{"formula": "Ag2HgGeS3Te", "sg": "Cm", "case": "(010) surface, 4.0 Å film", "xc": "mBEEF", "electron affinity [eV]": 4.1}
{"formula": "Si₂CN₄", "sg": "Aea2", "case": "manganese atom occupying a silicon lattice site, doped with 25% manganese", "xc": "PBEsol+U+SOC", "net spin moment of the cell [μB]": 2.999, "largest spin moment on one atom [μB]": 3.243, "largest orbital moment on one atom, in size [μB]": 0.030}
{"formula": "NiTiP", "sg": "Pnma", "case": "platinum atom occupying a nickel lattice site, substitution level 1/8", "xc": "hybrid DFT (HSE06)", "substitution energy [eV]": 0.4}
{"formula": "Nb₂Zr₂C₃", "sg": "R3̄m", "xc": "MACE-MPA-0 (machine-learned potential)", "energy of formation [eV per atom]": -0.6}
{"formula": "NpLi₂Na₂O₅", "sg": "Cm", "case": "lead atom occupying a sodium lattice site (site 1 of 2), substitution level 1/8", "xc": "DFT-PBEsol", "net spin moment of the cell [μB]": 5, "largest spin moment on one atom [μB]": 1.186}
{"formula": "chalcopyrite CuAlSe2", "sg": "I-42d", "case": "Sn substituting for Se, 1 in 16", "xc": "optB88-vdW", "remark": "doubtful", "net spin moment of the cell [μB]": 0.220, "largest spin moment on one atom [μB]": 0.085}
{"formula": "CuAgScY", "sg": "F4̄3m", "xc": "SevenNet-l3i5 (machine-learned potential)", "lowest optical phonon at the zone centre (negative if imaginary) [cm⁻¹]": 59.42}
{"formula": "SnTiS₄", "sg": "I4̄", "case": "indium atom occupying a titanium lattice site, substitution level 1/5", "xc": "DFT (r2SCAN)", "substitution energy [eV]": 3.4}
{"formula": "Ni₃Pd₄TiGe₄(001) surface", "sg": "P4̄2m", "case": "6.4 Å thick layer", "xc": "MACE-MPA-0 (machine-learned potential)", "surface energy [J/m²]": 0.9}
{"formula": "ScInO", "sg": "R-3m", "case": "(10-11) surface, 11.8 Å film", "xc": "hybrid DFT (HSE06)", "work function [eV]": 3.4}
{"formula": "Pd₃Sr₂", "sg": "Cmce", "xc": "MACE-MPA-0 (machine-learned potential)", "energy of formation [eV per atom]": -0.6}
{"formula": "VMo₂O₆(001) surface", "sg": "P4₂/mnm", "case": "8.3 Å thick layer", "xc": "AM05", "remark": "doubtful: the cell's symmetry or starting geometry may have kept it from a lower structure", "net moment [μB per atom]": 0.2}